Computed values

| Formula | Case | Method | Remark | Result |
|---|---|---|---|---|
| thermal ALD of Ni2Al3 on Al-terminated Ni2Al3(10-11) from Ni(EtCp)2, then Al(CH3)2Cl, then H2 | doses: 10 Pa for 2 s then 100 Pa for 10 s then 100 Pa for 10 s, with 5 s purges | a mean-field microkinetic model on r2SCAN+rVV10//rev-vdW-DF2 (worse than guessing on published processes) | this model missed its lab check; the model has no sink for the precursor's carbon, so any that stays limits growth; the cycles deposit an excess of the co-reactant's metal, with solid C favoured; the co-reactant alone keeps depositing its own metal | net Al GPC at 300 °C 1.1 atoms/nm²; net Ni GPC at 300 °C 0.00 atoms/nm² |
| thermal ALD of NiAl on Al-terminated NiAl(100) from Ni(iPr-dad)2, then Al(N(CH3)2)3, then H2 | doses: 10 Pa for 2 s then 100 Pa for 10 s then 100 Pa for 10 s, with 5 s purges, iPr-dad: 1,4-diisopropyl-1,4-diazabutadiene | a mean-field microkinetic model on r2SCAN+rVV10//rev-vdW-DF2 (worse than guessing on published processes) | this model missed its lab check; the model has no sink for the precursor's carbon, so any that stays limits growth; no growth of NiAl, with solid C favoured; that may be false, as this functional puts deposition too far uphill; not yet steady | net Al GPC at 200 °C 0.0065 atoms/nm²; net Ni GPC at 200 °C 0.00 atoms/nm² |
| thermal ALD of CuAl2 on Al/Cu-terminated θ-CuAl2(101) from Cu(P(CH3)3)Cp, then Al(CH3)2Cl, then H2 | doses: 10 Pa for 2 s then 100 Pa for 10 s then 100 Pa for 10 s, with 5 s purges | a mean-field microkinetic model on RPBE//rev-vdW-DF2 (worse than guessing on published processes) | this model missed its lab check; the precursor already loosens a ligand as it lands; the model has no sink for the precursor's carbon, so any that stays limits growth; saturation is unsure, as dense layers rebuild the surface; self-limited growth, off the film's composition, with solid C favoured; the amount may depend on the film's assumed reach | net Al GPC at 300 °C 2.7 atoms/nm²; net Cu GPC at 300 °C 6.1 atoms/nm² |
| thermal ALD of CuAl on Al/Cu-terminated η2-CuAl(001) (axes b < c < a) from Cu(hfac)2, then AlI3, then H2 | doses: 10 Pa for 2 s then 100 Pa for 10 s then 100 Pa for 10 s, with 5 s purges, hfac: hexafluoroacetylacetonate | a mean-field microkinetic model on RPBE//rev-vdW-DF2 (worse than guessing on published processes) | this model missed its lab check; the precursor already loosens a ligand as it lands; the model has no sink for the precursor's carbon, so any that stays limits growth; saturation is unsure, as dense layers rebuild the surface; no growth of CuAl, with solid Al2O3 favoured; that may be false, as this functional puts deposition too far uphill | net Al GPC at 100 °C 0.00 atoms/nm²; net Cu GPC at 100 °C 0.00 atoms/nm² |